Computed values

compound  space group  case  theory  remark  result
a-In-Zn-O (cation ratio In:Zn = 1:2)  -  Zn atom (neighbours O at 1.91, 1.95, 1.96 and 2.07 Å; nearest metal Zn at 2.78 Å), non-defective cell, melt-quench realization 4  HSE06 ΔSCF on r2SCAN geometries  not checked against measurements; a learned potential made the glass  Zn 2p core-level shift (CLS) from the mean Zn binding energy in the pristine film -0.05 eV
α-cristobalite SiO2(101) with 4.9 single silanols per nm²  -  band of the Si-O stretch of OH bonded to Si (mixed with the motion of the slab's own bonds; the lower in wavenumber of 2 such; one mode per cell) at the reacting site before the step O-HfCl3* + HCOOH → O-HfCl2(O2CH)* + HCl (earlier: HfCl4 binds at O-H and loses Cl as HCl), 1.6 nm² cell  DFT-PBEsol  -  d_avg of the bonds involved in the stretching mode 1.643 Å
monoclinic HfO2  -  complex of sulfur replacing oxygen and a hydrogen interstitial defect (S_O–H_i), O site surrounded by 3 Hf atoms averaging 2.08 Å away, m_tot(q = +1) = 0 μB, m_tot(q = 0) = 1 μB  HISS + one-dimensional multiphonon theory with HSE06 coupling  one charge is never the lowest (negative U); from an extrapolated curve; near or past the s-wave limit, so it only shows fast capture; such values missed their lab check badly, and real capture can be far faster  electron capture cross-section σn at 300 K via direct multiphonon emission, defect charge q = +1 before capture 2e-13 cm²
gas-phase ion-pair formation e⁻ + CoFCl(tmeda) → CoCl(tmeda)⁺ + F⁻ + e⁻  -  tmeda: tetramethylethylenediamine  B2GP-PLYP-D3(BJ)//ωB97X-D3(BJ)  not checked against measurements  0 K thermochemical limit for the reaction 7.24 eV
the reaction Ir(C2H4)2(Cp)* → Ir(C2H4)2* + (Cp)* on Ir(211) precovered with 7.7 CO per nm²  -  1.82 nm² cell  RPBE//rev-vdW-DF2  the barrier may be too high, as the path starts above the reactants' lowest state; the clean surface was searched harder than the layer; DFT didn't follow the whole path; it binds differently on the clean surface  ETS(covered) − ETS(clean), both relative to the gas phase 8.00 eV
a-In–Ga–Zn–O with cation ratio In:Ga:Zn = 1:1:4  -  O atom (bonded to 4 Zn; 2.91 Å from the defect) at interstitial H (charge -1; as H on metal; nearest metals Zn at 1.8 Å, Ga at 1.8 Å, Zn at 2.2 Å, Zn at 2.5 Å and Zn at 2.7 Å)  LAK on r2SCAN geometries  such values missed their lab check; a learned potential made the glass; usually not the lowest form at this charge  ¹⁷O quadrupolar coupling constant C_Q 1.61 MHz
substitutional F at the O site in amorphous InGaZnO4  -  charge +1, F as fluoride, bonded to Ga (2.08 Å), Ga (2.20 Å), In (2.22 Å)  DFT-r2SCAN  a learned potential made the glass  harmonic wavenumber of the highest localised defect vibration (host immobilised) 356 cm⁻¹; AIM charge q(F) of that atom -0.80 e
zinc-blende InP  F-43m  Se on P's site next to a vacancy of In, in its lowest form at each charge  DFT-r2SCAN  -  V_rel (q = -1, EF = VBM) -12.1 Å3; relaxation volume in charge state -1 with the Fermi level at the conduction band minimum -25.8 Å3; lower bound over defect orientations of the formation energy change per unit tensile biaxial strain in the (001) plane, charge -1, Fermi level at VBM 33 meV/%; max. slope of formation energy vs. (001) biaxial tensile strain across orientational variants of the defect, q = -1, EF = VBM 54 meV/%; strain derivative of the defect formation energy for uniaxial stress along [110] (tensile strain positive), charge state -1, EF at the VBM, minimum over defect orientations 7 meV/%; maximum strain derivative of the defect formation energy over orientations, uniaxial tension along [110], charge state -1, Fermi level at the VBM 43 meV/%
AlN  P63mc  recoiling Al atom, wurtzite structure, bonded to 4 N, 192-atom cell at 0 K, kicked about 3° off [000-1], 69° from pointing at a bonded neighbour, on a line that passes 0.2 Å from the N atom 3.1 Å ahead, one trajectory after a recoil of 106 eV  r2SCAN molecular dynamics  -  distance between the recoiling atom and its original site 35.78 fs into the recoil 3.57 Å; distance between the recoiling atom and its original site 53.38 fs into the recoil 4.21 Å; distance between the recoiling atom and its original site 80.78 fs into the recoil 5.08 Å; distance between the recoiling atom and its original site 120.06 fs into the recoil 5.94 Å; distance between the recoiling atom and its original site 179.75 fs into the recoil 5.15 Å; distance between the recoiling atom and its original site 269.83 fs into the recoil 4.55 Å
3C-SiC  -  complex of boron replacing carbon and boron replacing silicon (B_C–B_Si), 3C polytype, charge +1, spin 1/2, about Cs symmetry, nucleus: C with 4 Si at 1.88 to 1.91 Å, 2.96 Å from the atom with the most spin, mean of 2 alike  DFT-HSE06  probably depends on the cell's size  isotropic ¹³C hyperfine coupling constant 5.80 MHz; ¹³C anisotropic hyperfine parameter b (A∥ = a + 2b) 4.31 MHz; spin density integrated over the atom's Voronoi cell 0.037 electrons; l = 0 projected spin population in the atom's PAW sphere 0.002 electrons; p-orbital spin population in the atom's PAW sphere 0.023 electrons
In2O3 (Ia-3) doped with bromine to 9.5×10²⁰ cm⁻³ (2.08% of the oxygen sites)  -  periodic charge-neutral doping, pristine r2SCAN lattice constants, SOC not included  LAK on r2SCAN geometries  the same calculation in HSE06 missed its lab check  computed band-gap change ΔEg for jellium electron doping of the pure host to the same carrier concentration -0.006 eV; optical band gap widening (undoped host, same electron concentration, jellium background) 1.180 eV; optical mass m_opt with the donors replaced by host atoms and jellium at the same free-electron count 0.392 m₀; bare plasma energy of the jellium-doped host at the same electron density 1.83 eV
h-BN  -  complex of carbon replacing nitrogen and silicon replacing boron (C_N–Si_B), at the measured lattice, charge +1, spin 1/2, about Cs symmetry, nucleus: N with 3 B at 1.43 to 1.46 Å, 3.21 Å from the atom with the most spin, mean of 2 alike  DD-PBE0 on HSE06 geometries  -  isotropic hyperfine parameter A_iso of ¹⁴N 1.72 MHz; dipolar hyperfine coupling T of ¹⁴N (A∥ = A_iso + 2T) 0.94 MHz; quadrupolar coupling constant CQ for nitrogen-14 -0.20 MHz; spin density integrated over the atom's Voronoi cell 0.015 electrons
Si3N4(0001) (β phase, clean surface)  -  band of the umbrella of CH3 bonded to two Si (mixed with the rock of CH3 bonded to two Si; one mode per cell) at the reacting site after the step SiMe3(NMe2) → SiMe3* + NMe2*, 1.5 nm² supercell  r2SCAN+rVV10  the product may have lower forms  contribution of the assigned motion to the band 56 %
O-vacancy defect near the interface between GeO2 and Ge(110)  -  0.3 Å deep in the a-GeO2 layer measured from interface 1, bonded to 2 Ge  DFT-r2SCAN  one site in one model; one charge is only metastable; the carrier is trapped on other atoms nearby; a charge may be bound only by the small cell; the same calculation in HSE06 missed its lab check  E(-1/-2) − EV, with EV of Ge -0.53 eV
single indium atom on the (110) face of tantalum  -  -  r2SCAN+rVV10  -  d_min(adatom–Ta) at the saddle point of the lowest-energy hopping path 2.88 Å; elevation above the unadsorbed surface's outermost atom at the activated state of the easiest hop 2.43 Å; Bader charge at the saddle point for the most favorable hop 0.00 e; Hirshfeld spin moment (absolute value) of the diffusing adatom at the top of the lowest hopping barrier 0.20 μB
a-In-Zn-O (cation ratio In:Zn = 5:1)  -  O atom (bonded to 3 In and 1 Zn; 3.14 Å from the defect) at interstitial H (charge +1; as a hydroxyl; nearest metals Zn at 2.4 Å, In at 2.6 Å, In at 2.7 Å, In at 2.8 Å and Zn at 2.8 Å)  HSE06 on r2SCAN geometries  such values missed their lab check; a learned potential made the glass  ¹⁷O quadrupolar coupling constant C_Q 2.43 MHz